Relaxed structures from a DFT study of these cases:
- an O vacancy with added H near the interface of orthorhombic Hf0.5Zr0.5O2(100) on amorphous SiO2
- an O vacancy near the interface of orthorhombic Hf0.5Zr0.5O2(100) on amorphous SiO2

They can include metastable forms and reference structures, such as a clean host or a free molecule. Learned potentials proposed many of the starting structures, and made any amorphous part.

A periodic cell (HHf25O173Si37Zr25, charge +3), relaxed in r2SCAN:
261
Lattice="11.3069 0 0 0.0483 11.343 0 0 0 25.8547" pbc="T T T"
O 6.58 1.378 0.115
O 5.035 7.641 0.123
O 7.312 8.88 0.138
O 9.133 2.35 0.181
O 9.806 7.977 0.165
O 0.052 10.04 0.213
O 5.488 4.382 0.286
O 0.519 6.818 0.301
O 2.549 10.828 0.254
O 8.615 11.269 0.434
Hf 3.572 9.132 0.807
Hf 1.281 4.965 0.873
Zr 9.264 4.288 0.954
Zr 2.396 1.564 1.147
Hf 10.459 0.407 1.207
Zr 6.591 10.702 1.194
Zr 4.669 5.892 1.31
Hf 8.186 7.477 1.346
Hf 5.843 2.845 1.371
Zr 11.313 8.376 1.537
O 4.228 1.864 1.936
O 10.974 3.983 1.929
O 6.55 6.502 2.01
O 1.945 8.752 1.955
H 8.958 2.15 2.137
O 7.588 3.388 2.347
O 4.976 10.148 2.272
O 0.594 1.163 2.411
O 2.89 5.584 2.448
O 2.005 3.281 2.538
O 8.843 5.64 2.58
O 4.182 7.791 2.56
O 6.439 0.946 2.721
O 9.616 7.979 2.735
O 7.391 9.273 2.675
O 10.619 10.305 2.687
O 9.454 1.625 2.791
O 2.713 0.043 2.908
O 5.174 4.324 2.917
O 0.554 6.671 2.91
Zr 0.26 2.923 3.646
Zr 2.419 7.434 3.629
Zr 4.497 0.606 3.679
Zr 7.033 5.227 3.667
Hf 5.614 8.662 3.855
Hf 3.37 4.162 3.991
Zr 9.057 9.618 4.044
Hf 1.089 10.958 3.971
Hf 7.755 1.878 4.109
Hf 10.241 6.342 4.084
O 10.328 4.309 4.508
O 5.872 6.694 4.508
O 1.223 8.935 4.468
O 3.594 2.166 4.571
O 8.13 11.275 4.596
O 0.417 1.327 4.992
O 7.196 3.641 5.044
O 2.752 5.89 5.035
O 5.102 10.37 4.953
O 1.628 3.616 5.221
O 8.431 5.867 5.229
O 9.617 8.062 5.199
O 3.922 8.192 5.163
O 10.666 10.406 5.326
O 6.124 1.362 5.352
O 7.209 8.933 5.399
O 2.502 11.181 5.581
O 9.16 2.107 5.661
O 4.667 4.381 5.691
O 0.226 6.577 5.695
Zr 2.294 1.871 6.312
Zr 9.075 4.127 6.34
Zr 4.553 6.438 6.282
Zr 6.834 10.966 6.332
Zr 0.074 8.674 6.356
Hf 10.305 0.706 6.647
Hf 3.612 9.764 6.598
Hf 5.774 2.988 6.694
Hf 1.344 5.194 6.687
Hf 8.096 7.463 6.663
O 6.398 6.313 7.112
O 1.938 8.629 7.098
O 4.096 1.817 7.213
O 10.919 4.054 7.162
O 8.653 10.905 7.187
O 0.794 1.182 7.567
O 5.367 10.293 7.608
O 7.578 3.493 7.699
O 3.12 5.74 7.661
O 9.875 8.002 7.693
O 4.266 8.051 7.815
O 1.966 3.456 7.943
O 8.749 5.751 7.855
O 11.002 10.283 7.853
O 6.498 1.215 7.974
O 7.453 8.673 8.228
O 0.733 6.337 8.331
O 3.026 10.893 8.32
O 9.724 1.839 8.377
O 5.197 4.019 8.423
Zr 2.509 7.486 8.907
Zr 9.197 9.792 8.938
Zr 4.73 0.704 8.995
Zr 0.159 2.944 8.982
Zr 6.917 5.267 8.961
Hf 10.202 6.467 9.226
Hf 1.202 10.876 9.173
Hf 5.671 8.752 9.306
Hf 7.903 1.977 9.384
Hf 3.393 4.077 9.409
O 1.18 8.814 9.624
O 5.678 6.669 9.674
O 10.29 4.404 9.828
O 3.507 2.017 10.007
O 8.261 11.334 9.961
O 0.61 1.272 10.103
O 9.582 8.207 10.246
O 5.128 10.51 10.241
O 2.706 5.877 10.26
O 7.284 3.749 10.413
O 8.394 6.022 10.418
O 10.694 10.437 10.388
O 3.878 8.255 10.514
O 6.162 1.501 10.637
O 1.587 3.594 10.648
O 7.03 8.997 10.887
O 11.298 6.593 11.03
O 9.151 2.246 11.142
O 4.65 4.351 11.06
O 2.224 10.875 11.116
Zr 9.02 4.324 11.537
Zr 4.426 6.46 11.479
Zr 0.134 8.718 11.476
Zr 2.156 1.587 11.56
Hf 9.987 0.454 11.716
Zr 6.723 10.999 11.705
Hf 1.21 5.316 11.904
Hf 8.23 7.61 11.866
Hf 5.877 3.087 12.166
O 6.363 6.442 12.157
O 1.843 8.254 12.262
Hf 3.341 9.569 12.356
O 10.852 4.028 12.54
O 0.258 1.523 12.62
O 8.445 11.145 12.603
O 3.003 5.835 12.863
O 9.898 8.219 12.891
O 3.462 0.97 12.971
O 8.762 5.86 13.016
O 10.969 10.364 12.975
O 5.179 10.412 13.102
O 6.069 1.3 13.156
O 7.433 3.867 13.237
O 4.598 7.811 13.181
O 1.883 3.293 13.3
Si 0.265 2.905 13.451
O 7.266 8.373 13.506
O 4.503 3.431 13.596
Si 6.093 7.308 13.581
Si 4.789 0.519 13.82
O 0.797 5.886 13.813
Si 10.35 9.295 14.056
Si 7.803 5.203 14.185
O 2.693 9.891 14.19
Si 3.145 3.509 14.44
Si 2.281 6.139 14.37
O 6.487 6.099 14.625
O 0.334 8.716 14.813
O 11.024 2.681 14.896
O 2.88 4.893 15.213
O 2.572 7.466 15.208
Si 1.89 8.94 15.216
O 9.215 9.574 15.162
O 4.739 0.656 15.437
O 2.853 2.337 15.512
O 8.682 4.969 15.505
O 0.361 0.262 15.98
Si 11.065 1.738 16.217
Si 4.081 1.801 16.427
O 9.575 7.304 16.453
O 9.513 1.554 16.611
O 5.052 3.105 16.594
Si 9.256 8.888 16.653
O 1.809 9.55 16.724
Si 9.431 5.723 16.754
O 10.82 4.951 17.068
Si 0.56 10.482 17.171
O 0.571 2.585 17.324
O 7.49 2.989 17.409
O 10.483 9.643 17.413
O 7.838 9.054 17.451
Si 6.031 3.511 17.824
O 3.644 1.349 17.927
Si 8.725 2.104 17.908
Si 11.111 3.756 18.143
O 8.641 5.511 18.127
O 6.095 5.09 18.203
O 0.85 11.319 18.526
O 8.177 0.831 18.72
O 9.768 3.039 18.739
Si 7.16 8.822 18.926
Si 7.356 5.719 19.049
O 5.531 2.676 19.118
O 5.546 9.017 19.15
Si 4.226 1.77 19.408
O 0.716 4.267 19.351
O 7.362 7.289 19.371
O 1.415 6.817 19.689
O 7.888 9.849 19.943
O 0.628 9.287 20.033
Si 0.37 10.868 20.002
Si 8.566 11.307 20.032
O 4.67 0.443 20.196
O 10.137 11.167 20.242
O 7.486 4.886 20.431
Si 1.205 5.37 20.389
O 3.171 8.703 20.382
O 3.283 2.56 20.49
Si 1.653 8.176 20.537
Si 4.776 8.731 20.56
O 1.127 0.317 21.149
O 2.617 4.986 21.059
O 5.276 7.343 21.248
O 7.986 0.801 21.287
O 5.102 4.221 21.343
Si 3.574 3.794 21.531
O 0.146 5.546 21.623
Si 6.638 4.466 21.736
O 5.173 9.828 21.697
Si 4.736 0.041 21.764
O 1.214 7.899 22.09
O 7.279 3.14 22.407
O 3.34 0.211 22.53
Si 7.275 1.53 22.494
Si 1.762 0.459 22.601
O 5.774 0.95 22.612
O 6.608 5.689 22.812
Si 0.496 6.618 22.783
Si 5.566 6.923 22.774
O 3.375 3.541 23.14
O 1.478 1.895 23.299
O 4.167 6.589 23.506
O 6.252 8.146 23.633
O 10.492 6.896 23.701
O 1.204 10.688 23.653
O 8.134 1.133 23.834
O 1.632 6.068 23.801
Si 2.539 2.707 24.244
Si 2.905 6.79 24.486
O 2.721 8.314 25.028
Si 5.973 8.646 25.104
O 3.398 1.746 25.222
Si 1.173 10.878 25.229
Si 10.31 6.526 25.268
Si 8.105 1.26 25.406
O 1.791 3.471 25.54
O 10.746 4.889 25.506
O 5.271 10.09 25.495
O 0.554 1.016 25.716
O 3.054 5.862 25.844
O 8.655 5.965 25.787

A periodic cell (HHf25O173Si37Zr25, charge +3), relaxed in r2SCAN:
261
Lattice="11.3069 0 0 0.0483 11.343 0 0 0 25.8547" pbc="T T T"
O 8.66 5.884 0.005
O 6.577 1.417 0.068
O 9.181 2.293 0.147
O 4.96 7.675 0.132
O 9.766 7.949 0.135
O 5.412 4.42 0.248
O 7.268 8.857 0.156
O 2.455 10.894 0.242
O 0.471 6.805 0.317
O 11.272 10.117 0.266
O 8.57 11.251 0.432
Hf 1.275 4.972 0.842
Hf 3.533 9.175 0.838
Zr 9.279 4.197 1.061
Zr 2.494 1.559 1.227
Zr 6.588 10.7 1.201
Hf 5.845 2.888 1.305
Zr 4.631 5.91 1.324
Hf 8.17 7.45 1.346
Hf 10.289 0.58 1.377
Zr 11.262 8.408 1.512
O 4.287 1.885 1.986
O 11.036 4.051 1.961
O 6.517 6.513 2
O 1.888 8.838 1.974
O 0.678 1.107 2.292
O 7.544 3.441 2.272
O 4.966 10.159 2.277
O 2.836 5.572 2.438
O 2.02 3.222 2.562
O 8.828 5.636 2.62
O 4.126 7.813 2.555
O 6.508 0.939 2.685
O 9.596 7.992 2.721
O 7.369 9.275 2.684
O 10.53 10.368 2.715
O 2.779 0.076 2.924
O 9.624 1.815 2.87
O 5.144 4.355 2.892
O 0.532 6.736 2.914
Zr 0.211 2.883 3.64
Zr 2.382 7.431 3.64
Zr 4.593 0.639 3.718
Zr 7.007 5.228 3.671
Hf 5.603 8.665 3.851
Hf 1.129 10.931 3.939
Hf 7.895 1.904 3.987
Hf 3.355 4.151 3.987
Hf 10.238 6.346 4.091
Zr 9.036 9.61 4.062
O 10.357 4.323 4.519
O 5.87 6.715 4.502
O 1.237 8.942 4.486
O 3.628 2.172 4.587
O 8.166 11.307 4.569
O 0.455 1.287 4.947
O 7.252 3.619 4.977
O 2.76 5.886 5.025
O 5.121 10.37 4.956
O 1.631 3.6 5.232
O 8.424 5.867 5.241
O 9.625 8.051 5.206
O 3.921 8.197 5.169
O 6.147 1.372 5.303
O 10.681 10.389 5.333
O 7.223 8.948 5.395
O 2.515 11.168 5.573
O 9.198 2.116 5.666
O 4.71 4.397 5.659
O 0.25 6.584 5.688
Zr 2.304 1.857 6.302
Zr 9.083 4.126 6.332
Zr 4.555 6.441 6.278
Zr 6.846 11.002 6.309
Zr 0.08 8.676 6.366
Hf 10.311 0.692 6.627
Hf 3.623 9.766 6.602
Hf 5.79 2.978 6.654
Hf 1.345 5.186 6.683
Hf 8.1 7.465 6.665
O 6.398 6.325 7.109
O 1.945 8.641 7.112
O 4.115 1.817 7.199
O 10.923 4.065 7.171
O 8.661 10.897 7.175
O 0.791 1.183 7.544
O 5.387 10.301 7.596
O 7.576 3.498 7.671
O 3.124 5.737 7.651
O 9.881 8 7.697
O 4.271 8.054 7.82
O 1.975 3.448 7.943
O 8.748 5.752 7.86
O 11.007 10.28 7.863
O 6.517 1.219 7.95
O 7.463 8.665 8.241
O 0.739 6.34 8.33
O 3.036 10.907 8.316
O 9.73 1.835 8.376
O 5.202 4.014 8.403
Zr 6.915 5.264 8.95
Zr 2.512 7.483 8.906
Zr 9.203 9.79 8.937
Zr 4.747 0.709 8.981
Zr 0.165 2.94 8.974
Hf 10.205 6.465 9.226
Hf 1.213 10.868 9.171
Hf 5.679 8.752 9.302
Hf 7.916 1.975 9.372
Hf 3.404 4.073 9.396
O 1.189 8.812 9.633
O 5.682 6.667 9.673
O 10.299 4.402 9.829
O 3.521 2.015 10.001
O 8.263 11.332 9.956
O 0.629 1.268 10.089
O 5.14 10.513 10.227
O 2.715 5.873 10.255
O 9.586 8.207 10.251
O 7.295 3.746 10.4
O 8.399 6.021 10.421
O 10.7 10.438 10.394
O 3.883 8.256 10.521
O 6.17 1.501 10.624
O 1.595 3.591 10.644
O 7.029 8.994 10.896
O 11.304 6.593 11.03
O 9.156 2.243 11.14
O 4.662 4.349 11.052
O 2.233 10.87 11.118
Zr 2.167 1.585 11.548
Zr 9.028 4.323 11.532
Zr 4.433 6.459 11.474
Zr 0.135 8.717 11.479
Hf 9.988 0.451 11.719
Zr 6.726 10.998 11.695
Hf 1.217 5.312 11.896
Hf 8.233 7.607 11.868
Hf 5.886 3.086 12.153
O 6.368 6.439 12.158
O 1.841 8.254 12.275
Hf 3.339 9.563 12.365
O 10.859 4.026 12.537
O 0.267 1.521 12.611
O 8.446 11.14 12.599
O 3.007 5.837 12.858
O 9.901 8.216 12.898
O 3.463 0.969 12.972
O 8.768 5.855 13.019
O 10.968 10.365 12.985
O 6.072 1.298 13.144
O 5.182 10.41 13.097
O 7.438 3.862 13.233
O 4.601 7.806 13.186
O 1.896 3.292 13.29
Si 0.278 2.903 13.441
O 7.272 8.364 13.514
O 4.515 3.43 13.591
Si 6.096 7.303 13.583
Si 4.794 0.519 13.813
O 0.802 5.88 13.808
Si 10.349 9.293 14.062
Si 7.806 5.197 14.183
O 2.696 9.888 14.205
Si 3.155 3.51 14.429
Si 2.285 6.139 14.365
O 6.488 6.09 14.626
O 0.33 8.718 14.829
O 11.054 2.68 14.892
O 2.889 4.893 15.206
O 2.567 7.462 15.216
Si 1.888 8.938 15.228
O 9.214 9.57 15.171
O 4.749 0.657 15.431
O 2.862 2.34 15.507
O 8.678 4.966 15.511
O 0.368 0.26 15.997
Si 11.081 1.743 16.213
Si 4.086 1.796 16.42
O 9.565 7.301 16.474
O 9.524 1.573 16.593
O 5.056 3.098 16.612
Si 9.249 8.888 16.662
O 1.803 9.544 16.742
Si 9.421 5.718 16.763
O 10.812 4.949 17.077
Si 0.554 10.48 17.186
O 0.582 2.588 17.327
O 7.496 2.978 17.425
O 10.475 9.644 17.429
O 7.83 9.058 17.46
Si 6.036 3.488 17.844
O 3.641 1.333 17.918
Si 8.74 2.096 17.901
Si 11.115 3.753 18.146
O 8.633 5.497 18.139
O 6.092 5.062 18.247
O 0.832 11.32 18.547
O 8.211 0.801 18.694
O 9.778 3.025 18.746
Si 7.151 8.82 18.932
O 5.542 2.627 19.126
Si 7.356 5.712 19.07
O 5.536 9.014 19.165
Si 4.215 1.748 19.399
O 0.718 4.268 19.355
O 7.354 7.286 19.372
O 1.394 6.822 19.717
O 7.881 9.848 19.952
Si 0.361 10.885 20.028
Si 8.561 11.305 20.031
O 0.635 9.309 20.082
O 4.616 0.419 20.209
O 10.128 11.17 20.294
Si 1.195 5.367 20.4
O 3.161 8.688 20.43
O 3.275 2.562 20.469
O 7.501 4.908 20.471
Si 1.635 8.173 20.576
Si 4.77 8.722 20.576
O 2.609 4.984 21.072
O 1.115 0.36 21.175
O 7.945 0.831 21.252
O 5.104 4.226 21.308
O 5.281 7.336 21.258
Si 3.582 3.792 21.505
O 0.136 5.519 21.636
O 5.17 9.82 21.713
Si 4.722 0.028 21.775
Si 6.627 4.474 21.755
O 1.166 7.886 22.118
O 7.256 3.143 22.431
Si 7.258 1.531 22.49
O 3.33 0.185 22.567
Si 1.759 0.439 22.625
O 5.755 0.952 22.611
Si 0.455 6.591 22.804
Si 5.535 6.931 22.795
O 6.554 5.678 22.851
O 3.406 3.506 23.114
O 1.505 1.86 23.411
O 4.111 6.645 23.502
O 10.443 6.827 23.716
O 6.224 8.146 23.656
O 1.136 10.681 23.652
O 8.14 1.108 23.809
O 1.602 6.071 23.827
Si 2.643 2.707 24.283
Si 2.862 6.833 24.501
H 0.343 1.679 24.81
O 2.647 8.352 25.058
Si 5.927 8.657 25.122
Si 1.082 10.839 25.233
O 3.512 1.781 25.274
Si 10.27 6.458 25.291
Si 8.1 1.244 25.385
O 1.807 3.438 25.533
O 10.741 4.829 25.516
O 5.238 10.11 25.501
O 0.379 1.062 25.572
O 3.026 5.889 25.841

A periodic cell (HHf25O173Si37Zr25, charge +3), relaxed in r2SCAN:
261
Lattice="11.3069 0 0 0.0483 11.343 0 0 0 25.8547" pbc="T T T"
O 6.63 1.375 0.112
O 8.619 5.875 0.059
O 2.956 6.018 0.113
O 11.304 10.144 0.137
O 9.23 2.239 0.186
O 4.923 7.733 0.201
O 7.249 8.845 0.191
O 5.327 4.323 0.302
O 2.499 10.97 0.316
O 0.142 6.458 0.394
O 8.656 11.226 0.465
Zr 2.327 1.821 0.948
Hf 3.5 9.274 1.015
Zr 9.206 4.133 1.06
Zr 11.243 8.451 1.248
Zr 6.659 10.708 1.173
Hf 10.434 0.622 1.333
Hf 1.445 5.093 1.263
Zr 4.714 5.925 1.293
Hf 5.768 2.781 1.389
Hf 8.21 7.466 1.387
O 11.009 3.926 1.766
O 1.838 8.438 1.848
O 4.144 1.673 1.85
O 6.554 6.476 1.996
O 7.574 3.377 2.247
O 5.157 10.076 2.31
O 0.847 1.059 2.429
O 1.998 3.358 2.504
O 3.08 5.555 2.53
O 8.834 5.618 2.641
O 4.141 7.859 2.64
O 9.817 7.912 2.635
O 10.634 10.319 2.639
O 6.446 0.96 2.699
O 7.504 9.136 2.71
O 9.696 1.764 2.898
O 5.212 4.182 2.948
O 0.708 6.251 2.972
O 2.909 10.748 3.023
Zr 4.494 0.483 3.643
Zr 0.218 2.836 3.635
Zr 7.042 5.165 3.688
Zr 2.424 7.391 3.698
Hf 5.655 8.617 3.898
Hf 7.911 1.84 3.988
Zr 9.158 9.584 3.984
Hf 1.141 10.878 3.982
Hf 3.422 4.087 4.057
Hf 10.299 6.279 4.068
O 1.173 8.819 4.437
O 3.526 2.036 4.482
O 10.341 4.239 4.481
O 5.873 6.622 4.502
O 8.18 11.221 4.506
O 0.452 1.284 4.997
O 7.279 3.567 4.988
O 5.115 10.323 4.981
O 2.785 5.832 5.077
O 9.628 8.011 5.147
O 1.66 3.561 5.236
O 8.47 5.811 5.249
O 3.955 8.132 5.218
O 6.183 1.315 5.315
O 10.721 10.355 5.329
O 7.2 8.888 5.438
O 2.476 11.108 5.632
O 9.179 2.045 5.687
O 4.708 4.292 5.688
O 0.237 6.519 5.711
Zr 2.295 1.81 6.317
Zr 9.097 4.072 6.34
Zr 4.571 6.388 6.317
Zr 6.86 10.941 6.294
Zr 0.086 8.617 6.367
Hf 10.33 0.656 6.648
Hf 8.117 7.419 6.649
Hf 3.643 9.722 6.623
Hf 5.836 2.892 6.678
Hf 1.366 5.137 6.699
O 6.421 6.265 7.107
O 1.953 8.574 7.096
O 4.126 1.749 7.172
O 10.943 4.003 7.161
O 8.677 10.849 7.159
O 0.814 1.135 7.587
O 5.411 10.255 7.612
O 7.606 3.449 7.692
O 3.149 5.681 7.685
O 9.89 7.954 7.675
O 4.282 8.008 7.838
O 8.764 5.704 7.868
O 11.02 10.233 7.866
O 6.524 1.18 7.967
O 1.987 3.405 7.951
O 0.752 6.293 8.341
O 7.483 8.604 8.252
O 3.051 10.84 8.343
O 9.746 1.789 8.389
O 5.224 3.955 8.415
Zr 2.52 7.45 8.921
Zr 9.204 9.754 8.936
Zr 4.754 0.665 8.992
Zr 0.176 2.903 8.992
Zr 6.933 5.222 8.96
Hf 10.214 6.425 9.227
Hf 1.218 10.839 9.186
Hf 5.698 8.716 9.31
Hf 7.927 1.938 9.389
Hf 3.422 4.041 9.4
O 1.2 8.781 9.639
O 5.695 6.625 9.674
O 10.306 4.367 9.832
O 8.264 11.293 9.945
O 3.521 1.976 9.992
O 0.615 1.234 10.123
O 9.599 8.17 10.244
O 5.152 10.477 10.243
O 2.723 5.842 10.267
O 7.304 3.714 10.419
O 8.411 5.987 10.43
O 10.706 10.4 10.399
O 3.895 8.22 10.526
O 6.179 1.468 10.64
O 1.607 3.559 10.649
O 7.045 8.966 10.899
O 11.31 6.561 11.037
O 9.17 2.213 11.149
O 4.667 4.316 11.06
O 2.25 10.851 11.131
Zr 9.036 4.296 11.546
Zr 4.443 6.428 11.48
Zr 0.139 8.684 11.487
Zr 2.18 1.564 11.561
Hf 10.024 0.43 11.725
Zr 6.737 10.971 11.711
Hf 1.232 5.287 11.904
Hf 8.243 7.58 11.87
Hf 5.898 3.064 12.171
O 6.377 6.423 12.162
O 1.848 8.23 12.278
Hf 3.353 9.534 12.371
O 10.871 4.005 12.537
O 0.287 1.501 12.641
O 8.467 11.123 12.591
O 3.017 5.825 12.868
O 9.899 8.204 12.904
O 3.485 0.984 12.982
O 8.776 5.837 13.029
O 10.981 10.343 12.99
O 5.183 10.404 13.115
O 6.094 1.282 13.163
O 4.608 7.795 13.184
O 1.903 3.292 13.299
O 7.448 3.848 13.251
Si 0.289 2.893 13.456
O 7.278 8.353 13.511
O 4.53 3.431 13.605
Si 6.102 7.292 13.584
Si 4.806 0.517 13.83
O 0.808 5.872 13.809
Si 10.344 9.284 14.07
Si 7.809 5.19 14.197
O 2.69 9.881 14.199
Si 3.165 3.513 14.438
Si 2.287 6.137 14.371
O 6.485 6.08 14.628
O 0.323 8.705 14.837
O 11.04 2.696 14.902
O 2.895 4.896 15.215
O 2.565 7.463 15.219
Si 1.881 8.938 15.229
O 9.208 9.582 15.175
O 4.762 0.675 15.447
O 2.865 2.344 15.513
O 8.667 4.988 15.537
O 0.354 0.283 15.991
Si 11.063 1.761 16.227
Si 4.097 1.824 16.429
O 9.544 7.332 16.485
O 9.507 1.585 16.61
O 5.051 3.143 16.601
Si 9.236 8.918 16.679
O 1.796 9.562 16.734
Si 9.405 5.751 16.786
O 10.797 4.978 17.082
Si 0.552 10.503 17.18
O 0.561 2.613 17.338
O 7.49 3.051 17.394
O 10.471 9.673 17.43
O 7.824 9.095 17.494
Si 6.032 3.559 17.827
O 3.659 1.375 17.93
Si 8.706 2.141 17.897
Si 11.092 3.782 18.153
O 6.096 5.131 18.244
O 8.634 5.556 18.177
O 0.802 0.011 18.527
O 8.118 0.875 18.694
O 9.751 3.058 18.747
Si 7.134 8.875 18.97
O 5.541 2.716 19.117
Si 7.348 5.767 19.099
O 5.52 9.072 19.215
Si 4.225 1.827 19.405
O 0.687 4.314 19.36
O 7.333 7.34 19.415
O 1.268 6.912 19.679
Si 8.474 0.045 20.026
O 7.861 9.918 19.977
Si 0.334 10.974 20.009
O 0.565 9.394 20.102
O 4.668 0.522 20.227
O 10.099 11.287 20.213
O 3.258 2.651 20.445
Si 1.191 5.444 20.358
O 3.106 8.73 20.365
O 7.485 4.962 20.502
Si 1.575 8.249 20.545
Si 4.704 8.787 20.601
O 2.678 5.136 20.899
O 1.073 0.457 21.148
O 7.946 0.912 21.265
O 5.104 4.253 21.326
O 5.193 7.405 21.315
Si 3.554 3.913 21.448
O 0.218 5.531 21.67
Si 4.689 0.131 21.797
Si 6.614 4.524 21.788
O 5.03 9.895 21.751
O 1.154 7.951 22.098
O 3.292 0.432 22.52
Si 7.261 1.581 22.522
O 7.245 3.197 22.479
Si 1.71 0.644 22.595
O 5.772 0.975 22.656
Si 0.464 6.665 22.797
Si 5.474 6.986 22.843
O 6.506 5.737 22.876
O 3.263 3.761 23.058
O 1.382 2.094 23.266
O 4.082 6.692 23.614
O 10.406 6.872 23.651
O 6.176 8.199 23.696
O 1.198 10.872 23.663
O 8.154 1.133 23.828
O 1.561 6.211 23.898
Si 2.46 2.931 24.177
Si 2.823 6.944 24.597
H 11.067 4.193 24.707
O 10.258 4.628 25.006
O 3.356 1.928 25.077
O 2.618 8.46 25.142
Si 10.104 6.393 25.176
Si 5.888 8.696 25.17
Si 1.147 11.01 25.245
Si 8.154 1.211 25.407
O 1.723 3.644 25.542
O 5.256 10.168 25.549
O 0.518 1.15 25.74
O 9.694 7.961 25.844
